The reaction 1/2 S2(g) → S(surface) on initially bare Ge(100), with buckled dimers (p(2×2)), after adsorbing 12.5 S per nm² (1.28 nm² cell) was studied in rev-vdW-DF2//r2SCAN+rVV10 (remark: r2SCAN+rVV10 missed its lab check on metals; a rebuilt layer, which a real surface needn't reach), where its mean reaction energy (from zero up to this coverage) equals -1.45 eV and its mean reaction energy (from 9.4 per nm² up to this coverage) equals -1.11 eV.